First-principles data

the reaction Ni(EtCp)* + H* → Ni* + EtCpH* on Ni/Si-terminated NiSi(111) (EtCpH: 1-ethylcyclopentadiene) was studied in harmonic transition-state theory on RPBE//rev-vdW-DF2 (remark: the saddle is only one stage's, and another may be higher; DFT didn't follow the whole path), where its log10 of the forward rate constant in s⁻¹ (200 °C, per site at unit coverages) equals -8.4, its log10 of the forward rate constant in s⁻¹ (300 °C, per site at unit coverages) equals -4.5, its log10 of the forward rate constant in s⁻¹ (400 °C, per site at unit coverages) equals -1.8 and its log10 of the backward rate constant in s⁻¹ (300 °C, per site at unit coverages) equals 1.0.
Within LC-ωPBE-D3(BJ)/SMD//B3LYP-D4 with no outer waters, the reaction of [VO2F(OH)]⁻ with HF in water to give [VO2F2]⁻ and H2O (remark: not checked against measurements, and ωB97M-V/SMD's mean absolute error on binding constants is 8.1 log units) is found to have a log10 of the equilibrium constant at 25 °C of 7.2.
Within transition-state theory on ωB97M-V//r2SCAN+rVV10, the reaction [C5H7O2]* + MoO2Cl2 → Cl* + [C5H7O2]MoO2Cl* at a full inhibitor layer of acetylacetone (enol) (bound by Hacac + OH* → C5H7O2* + H2O; 3.0 per nm²) on hydroxylated (-111) surface of monoclinic ZrO2, with 4.5 bridging OH groups per nm² (1.33 nm² cell, gas at 10 Pa) (remark: not checked against measurements; an unconfirmed saddle; the product can fall back, so it assumes a further step that takes 1 s; with estimated vibrations) is found to have a log10 of the net rate per site in s⁻¹, ignoring competing reactions (250 °C) of -8.7, a log10 of the net rate per site in s⁻¹, ignoring competing reactions (400 °C) of -10.0 and a log10 of the net rate per site in s⁻¹, ignoring competing reactions (550 °C) of -10.9.
Within RPBE//rev-vdW-DF2, Al(C2H5)2Cp adsorbed on Al/Ni-terminated NiAl(110) (remark: the same calculation in rev-vdW-DF2 missed its lab check; some starts fell apart, so it may be short-lived) is found to have a formation energy (against Al(C2H5)2Cp(g)) of 0.54 eV and a formation energy (against Al(s), CH4(g) and H2(g)) of 10.28 eV.